Computed values

When Ag8Si in I4/mmm, tetragonal is calculated with DFT-r2SCAN, the DOS at the Fermi level is 0.27 per eV per atom. When Sr3LaCu2O8 in Amm2, orthorhombic is calculated with DFT-r2SCAN, the DOS at the Fermi level is 0.17 per eV per atom. We ran DFT-r2SCAN on Sc3Pt12Al in P4/mmm, tetragonal and found that its DOS at the Fermi level is 0.67 per eV per atom. We ran DFT-r2SCAN on YZr2Al2 in P4/mbm, tetragonal and found that its DOS at the Fermi level is 0.81 per eV per atom. When Sc2GaGe in P21/m, monoclinic is calculated with DFT-r2SCAN, the DOS at the Fermi level is 0.62 per eV per atom. When Ta6RhIr5 in Immm, orthorhombic is calculated with DFT-r2SCAN, the DOS at the Fermi level is 0.69 per eV per atom. We ran DFT-r2SCAN on ScNbCoRu in F-43m, cubic and found that its DOS at the Fermi level is 0.38 per eV per atom. When TiNi6Al3 in P21/m, monoclinic is calculated with DFT-r2SCAN, the DOS at the Fermi level is 0.58 per eV per atom. When La3RhIn in C2/m, monoclinic is calculated with DFT-r2SCAN, the DOS at the Fermi level is 0.87 per eV per atom. We ran DFT-r2SCAN on WAl14 in P42/mnm, tetragonal and found that its DOS at the Fermi level is 0.42 per eV per atom. We ran DFT-r2SCAN on Ni2AuIn in Fm-3m and found that its DOS at the Fermi level is 0.55 per eV per atom. We ran DFT-r2SCAN on Au3Al in C2/m, monoclinic and found that its DOS at the Fermi level is 0.25 per eV per atom.